Q: What does r2SCAN-D4//ωB97X-D3(BJ) give for the gas-phase dissociative ionization e⁻ + SiH(NCO) → Si(NCO) + H⁺ + 2 e⁻ (remark: not checked against measurements)?
A: The thermochemical threshold energy at 0 K is 16.56 eV.

Q: What does r2SCAN meta-GGA give for a Ga atom (bonded to 4 O; 3.51 Å from the defect) at an O vacancy holding two H (charge +2; as one H on metal and a hydroxyl; the missing O was bonded to 3 Ga; nearest metals Ga at 1.8 Å, Ga at 1.8 Å, Ga at 2.6 Å, Ga at 3.1 Å and Ga at 3.5 Å) in non-crystalline Ga2O3 (remark: not checked against measurements; a learned potential made the glass; without the cell's charged background, about 0.2 eV higher per unit of positive charge; with the core hole its sign may differ)?
A: The initial-state Ga 1s binding-energy shift (relative to its element's mean in the defect-free film) is 0.34 eV and the initial-state Ga 1s binding-energy shift (relative to the same atom without the defect) is 0.02 eV.

Q: What does B3LYP-D4/C-PCM give for the cleavage by aqueous OH⁻ of the Si–N bond in the hydrogen-rich nitride or polysilazane cluster model SiH3-NHSiH3 (explicit solvation by 3 further H2O, 1 mol dm⁻³ etchant, by an associative mechanism) (remark: this method missed its lab check; ωB97M-V's Si-N barriers are far below those from measured etch rates)?
A: The Gibbs energy rise at 25 °C (between the two points that set ωB97M-V's barrier) is 49.7 kJ/mol.

Task: estimate the ωB97M-V/C-PCM//B3LYP-D4 result for Si–Si bond rupture on H₂O attack in aqueous medium (silicon represented by the cluster SiF3–Si(SiH3)3) (associative mechanism, in pure water, 3 extra water molecules treated explicitly) (remark: this method missed its lab check).
Answer: Gibbs energy of the product complex relative to the separated reactants (25 °C) -68.9 kJ/mol

Task: estimate the r2SCAN meta-GGA result for Th at the Σ3 (112)[1-10] symmetric tilt grain boundary in fcc Ir (most stable site, one solute atom per 0.72 nm²).
Answer: shortest Th-Ir distance from the solute 2.72 Å, Bader charge of the Th solute 1.82 e and Voronoi volume of the Th solute 17.8 Å³

Q: What does RPBE//rev-vdW-DF2 give for the decomposition of surface-bound CH3CH(CH3)NC(CH3)NC(CH2)CH3 to surface-bound CH3CH(CH3)NC(CH3)NC(CH2)CH2 and hydrogen adatom on Cu(111) (remark: not checked against measurements)?
A: The reaction energy (each species adsorbed separately) is 0.55 eV.

Q: What does r2SCAN+rVV10 give for a free-standing (010) slab of monoclinic (P21/c) HfO2 with 6 cation layers (2-by-1 cell, both faces clean) (remark: not checked against measurements; the k-mesh can miss a band edge)?
A: The electron affinity (from the bulk band edge, mean of both faces) is 3.72 eV.

Q: What does r2SCAN meta-GGA give for wurtzite AlN with B on 16.7% of the cation sites and Gd on 16.7% of the cation sites (stress-free, one quasi-random Al32B8Gd8N48 cell) (remark: not checked against measurements)?
A: The lattice constant a is 3.233 Å and the lattice constant c is 4.901 Å.

Q: What does a mean-field microkinetic model on RPBE//rev-vdW-DF2 (worse than guessing on published processes) give for thermal ALD of RuAl on Al-terminated RuAl(100) from RuCp2, then AlH3(N(CH3)3) (doses: 10 Pa for 2 s then 100 Pa for 10 s, with 5 s purges) (remark: this model missed its lab check; the model has no sink for the precursor's carbon, so any that stays limits growth; the cycles deposit an excess of the co-reactant's metal; the co-reactant alone keeps depositing its own metal)?
A: The net Al growth per cycle (200 °C) is 6.7 atoms/nm², the net Ru growth per cycle (200 °C) is 0.00 atoms/nm², the net Al growth per cycle (300 °C) is 1400 atoms/nm², the net Ru growth per cycle (300 °C) is 0.00 atoms/nm², the net Al growth per cycle (400 °C) is 51000 atoms/nm² and the net Ru growth per cycle (400 °C) is 0.00 atoms/nm².

Q: What does HSE06 hybrid DFT give for a defect pair of a substitutional sodium impurity at the magnesium site and a missing magnesium atom in MgO (space group Fm-3m) (most stable configuration of each charge state) (remark: the supercell may bias an open shell's anisotropy; not checked against measurements)?
A: The change in formation energy at a hydrostatic volume change of -1.5% (charge -1, Fermi level at the valence band top) is 122 meV, the change in formation energy at a hydrostatic volume change of +1.5% (charge -1, Fermi level at the valence band top) is -129 meV, the change in formation energy at -2% biaxial strain in the (001) plane in the most favourable orientation (charge -1, Fermi level at the valence band top) is 131 meV, the change in formation energy at +2% biaxial strain in the (001) plane in the most favourable orientation (charge -1, Fermi level at the valence band top) is -288 meV, the change in formation energy at -1% strain under uniaxial stress along [110] in the most favourable orientation (charge -1, Fermi level at the valence band top) is -8 meV and the change in formation energy at +1% strain under uniaxial stress along [110] in the most favourable orientation (charge -1, Fermi level at the valence band top) is -117 meV.

Task: estimate the DD-PBE0 result for nitrogen incorporated in place of oxygen in an amorphous InGaZnO4 network quenched at 270 kelvin per picosecond (first shell of the O site before the defect is introduced: Ga at 1.89 Å, Zn at 2.04, 2.04 and 2.10 Å) (remark: a learned potential made the glass; not checked against measurements, and a related check on crystals missed; one site in one model; may include the glass's own relaxation).
Answer: transition level below conduction band (+1/-1) 1.10 eV and transition level above valence band (+1/-1) 2.29 eV

Task: estimate the r2SCAN+rVV10 on r2SCAN geometries result for one impact of a neutral 25 eV Ar atom on dimerized Si(100) (2×1) with a single F chemisorbed on every dimer atom (incident along the normal, aimed at a point 0.1 Å from the highest atom, which is F, on a line that passes 0.11 Å from F 1.5 Å above the top and 0.60 Å from Si at the top, slab at 0 K, at the moment of the greatest force on the projectile) (remark: not checked against measurements; one trajectory, not a mean).
Answer: potential energy (relative to the slab at rest and the projectile far away) 11.47 eV